First-principles data

niobium carbide (Nb3C) in Pmmn, #59 / linear response in r²SCAN / r2SCAN electron-phonon coupling constant λ including any spin-orbit correction: 0.36
scandium copper germanide (ScCuGe) in P-62m, #189, spin-orbit: if heavy / linear response in r²SCAN / r2SCAN electron-phonon coupling constant λ including any spin-orbit correction: 0.11
orthorhombic PdGe / linear response in r²SCAN / r2SCAN electron-phonon coupling constant λ including any spin-orbit correction: 0.32
Mg-Ni-Cd compound Mg2Ni3Cd3 in P4/mmm, #123, spin-orbit: if heavy / linear response in r²SCAN / r2SCAN electron-phonon coupling constant λ including any spin-orbit correction: 0.20
BeAl3 in Pm-3m, spin-orbit: if heavy / linear response in r²SCAN / r2SCAN electron-phonon coupling constant λ including any spin-orbit correction: 0.60
cobalt ruthenium boride (CoRu3B6) in P3m1, #156, spin-orbit: if heavy / linear response in r²SCAN / r2SCAN electron-phonon coupling constant λ including any spin-orbit correction: 0.23
Zr-Zn compound Zr3Zn in P4/mmm, #123, spin-orbit: if heavy / linear response in r²SCAN / r2SCAN electron-phonon coupling constant λ including any spin-orbit correction: 0.75
Nb3Ag in Cmmm, spin-orbit: if heavy / linear response in r²SCAN / r2SCAN electron-phonon coupling constant λ including any spin-orbit correction: 0.49
TiFe8Ru2Si9 in R-3m, spin-orbit: if heavy / linear response in r²SCAN / r2SCAN electron-phonon coupling constant λ including any spin-orbit correction: 0.11
Ti-Nb-Ga compound Ti3Nb3Ga2 in R32, #155, spin-orbit: if heavy / linear response in r²SCAN / r2SCAN electron-phonon coupling constant λ including any spin-orbit correction: 1.73
Sr2Ni2Cu in P-3m1, spin-orbit: if heavy / linear response in r²SCAN / r2SCAN electron-phonon coupling constant λ including any spin-orbit correction: 0.15
MnP-type NiGe / linear response in r²SCAN / r2SCAN electron-phonon coupling constant λ including any spin-orbit correction: 0.22
Zr-Mo-Tc compound Zr4MoTc7 in P-3m1, #164, spin-orbit: if heavy / linear response in r²SCAN / r2SCAN electron-phonon coupling constant λ including any spin-orbit correction: 1.36
V2CP MAX phase in P63/mmc, spin-orbit: if heavy / linear response in r²SCAN / r2SCAN electron-phonon coupling constant λ including any spin-orbit correction: 0.35
C15 LaMg2 in Fd-3m, spin-orbit: if heavy / linear response in r²SCAN / r2SCAN electron-phonon coupling constant λ including any spin-orbit correction: 0.56
gallium vanadium nitride (GaV4N3) in P63/mmc, #194, spin-orbit: if heavy / linear response in r²SCAN / r2SCAN electron-phonon coupling constant λ including any spin-orbit correction: 0.54